formula  symmetry  system  theory  remark  change in rigid work of separation per Fe atom relative to the pure crystal [eV]  rigid-block cohesive strength estimated at the separation of maximum traction in r2SCAN [GPa]  relative change in maximum cleavage stress with respect to the pristine crystal, estimated at the separation where the r²SCAN traction peaks [%]
Ru  P63/mmc  cleavage fracture on a (0001) plane decorated with Fe_Ru substitutional defects, Γ_Fe = 3.95 nm⁻² (1 per 4 primitive 2D cells), cell charge q = 0, cleaved between atomic planes spaced by 2.13 Å  PBEsol on rescaled r2SCAN geometries  not checked against measurements; may be of another magnetic state  -0.24  40.9  -2.9